First-principles data

Crystal, Case, Functional, Remark, Site-projected s spin magnetisation (PAW sphere) [electrons], p component of the local spin magnetization in the PAW sphere [electrons], Spin-up minus spin-down d occupation in the atom's PAW sphere [electrons]
amorphous InGaZnO4, "In atom (neighbours O at 2.03, 2.10, 2.13, 2.24 and 2.25 Å; nearest metal Ga at 3.04 Å; 2.37 Å from the defect) at an O vacancy (charge +1; the missing O was bonded to 3 In and 1 Zn; nearest metals Zn at 1.8 Å, In at 2.2 Å, In at 2.4 Å, In at 2.5 Å and Zn at 3.0 Å)", LAK on r2SCAN geometries, a learned potential made the glass; this form is never the stable one in HSE06, 0.002, 0.001, 0.003